Computed values

[PET-OMAD-S (machine-learned potential)] HfCoNiSi3 (R3m), +1% biaxial strain in the (0001) plane: V/N = 14 Å³ per atom
[HSE03] VNbSiGe (Pmm2, no. 25): bulk elastic modulus = 173 GPa
[PBEsol on HSE06 bands+SOC] ZnHfN2 (P3m1, no. 156), +4.5% strain applied along the [0001] axis: directionally averaged electron mobility at 300 K = 19.17 cm²/Vs, electron mobility μe in the loading direction at T = 300 K = 12.48 cm²/Vs, μn (⊥ stress, avg., 300 K) = 22.51 cm²/Vs, μh (300 K, directional average) = 105.2 cm²/Vs, μp (∥ stress, 300 K) = 46.92 cm²/Vs, average hole mobility perpendicular to the stress at 300 K = 134.4 cm²/Vs
[PBEsol] PdCd2 (I4/mcm, no. 140), in the unit cell of PdIn2: mean distance d_avg of the 15 nearest atoms from the Cd site = 3.279 angstrom
[HSE06+D3(BJ)] TiSTe (P-6m2, no. 187), at 6 GPa: computed Eg = 0.0 eV
[HSE06+D3(BJ)] NiNO2F6 (Cmmm, no. 65), at 1.5 GPa: net magnetization = 0.1 μB/atom
[optB88-vdW] MgWRu2 (P4/mmm, no. 123): electronic density of states near the Fermi level (within about 0.2 eV) = 0.404 states/eV per atom, Fermi velocity averaged over the Fermi surface = 4.032 10⁵ m/s
[r2SCAN] CaOBr (C2/m) (remark: doubtful: two programs disagree under PBEsol): V/N = 22 Å³ per atom